DFT results

Compound  Symmetry  Functional  Energy above the ground-state hull [meV atom⁻¹]  ρ_calc [g/cm3]
Cu₂CoF₆  C2/m  r²SCAN+U  70  4.60